DFT results

According to r²SCAN, Si at the fcc Cu Σ13 (510)[001] symmetric tilt boundary (Cu substitutional site, 2.2 Å off the boundary plane, 1 solute/0.98 nm²) (remark: this method missed its lab check) has a segregation energy from a substitutional site in bulk Cu (negative if bound) of -0.08 eV.